Simulation summary

Q: What does r²SCAN give for a (101̄0) slab of hexagonal Cu1 Si1 Yb1 [P6₃/mmc] (terminated by a half layer of CuSi over a half layer of CuSi and 2 Yb)?
A: The surface formation energy is 1.6 J/m².